Computed values

Crystal; Functional; Result
equimolar monolayer of CH3, fluorine and hydrogen on the silicon (111) surface under a strain of +2%; VASP (HSE06); "ionisation potential 5.06 eV; electron affinity 4.03 eV"
diamond (111) with mixed Cl/F/H termination (1/3 ML each) under +1.1% strain; VASP (HSE06); "ionisation potential 6.79 eV; electron affinity 1.55 eV"
Si-face 3C-SiC(111) terminated with 2/3 ML CN and 1/3 ML Br under −2.3% strain; our DFT code (r2SCAN); "ionisation potential 9.34 eV; electron affinity 7.80 eV"
Si(111) with 1/3 ML each of H, OH and SH under −2% strain; HSE06 hybrid DFT; "ionisation potential 5.10 eV; electron affinity 4.19 eV"
+1% strained Si(111) with a mixed 2:1 NC/H termination; VASP (HSE06); ionisation potential 7.89 eV
⅔ H + ⅓ I on Si(111) at −2% strain; VASP (HSE06); "ionisation potential 5.17 eV; electron affinity 4.22 eV"
⅔ H + ⅓ F on the C face of 3C-SiC(111) at +2% strain; VASP (HSE06); "ionisation potential 6.11 eV; electron affinity 3.99 eV"
3C-SiC(111) C face strained by +2.5% and fully capped with CN and SiH3 groups in a 2:1 ratio; HSE06 hybrid DFT; "ionisation potential 9.03 eV; electron affinity 6.96 eV"
+0.5% strained Ge(111) with a mixed 2:1 NC/N termination; VASP (HSE06); "ionisation potential 8.03 eV; electron affinity 7.41 eV"
Si-face 3C-SiC(111) terminated with 2/3 ML CN and 1/3 ML As under −0.5% strain; HSE06 hybrid DFT; "ionisation potential 10.3 eV; electron affinity 8.10 eV"
Si-face 3C-SiC(111) terminated with 2/3 ML CN and 1/3 ML Sb under −1% strain; our DFT code (r2SCAN); "ionisation potential 9.29 eV; electron affinity 7.64 eV"
H/SH-functionalized Si(111) (H:SH = 2:1, ε = −2.3%); HSE06 hybrid DFT; "ionisation potential 5.03 eV; electron affinity 4.17 eV"
CF3 on Si(111); our DFT code (r2SCAN); "ionisation potential 6.38 eV; electron affinity 5.62 eV"
1:1:1 H/I/OCH3-terminated Si(111) surface (ε = −1.5%); HSE06 hybrid DFT; "ionisation potential 4.81 eV; electron affinity 3.82 eV"
⅔ H + ⅓ OH on diamond (111) at −3% strain; VASP (HSE06); ionisation potential 4.26 eV
Si(111) terminated with 2/3 H and 1/3 OH; VASP (HSE06); "ionisation potential 4.86 eV; electron affinity 3.69 eV"
zinc-blende SiC(111) (Si face, θ_F = ⅔ ML, θ_Cl = ⅓ ML) under an applied strain of +2%; HSE06 hybrid DFT; ionisation potential 8.18 eV
⅔ CN + ⅓ As on the C face of 3C-SiC(111) at −2.3% strain; our DFT code (r2SCAN); "ionisation potential 9.94 eV; electron affinity 8.40 eV"
⅔ H + ⅓ CH3 on diamond (111) at −1% strain; our DFT code (r2SCAN); ionisation potential 2.93 eV
Ge(111) surface with 2/3 ML CF3 and 1/3 ML As; HSE06 hybrid DFT; "ionisation potential 6.20 eV; electron affinity 5.45 eV"
⅔ F + ⅓ OH on the Si face of 3C-SiC(111); our DFT code (r2SCAN); ionisation potential 7.22 eV
⅓ F + ⅓ I + ⅓ OLi on Ge(111) at −2% strain; VASP (HSE06); ionisation potential 4.74 eV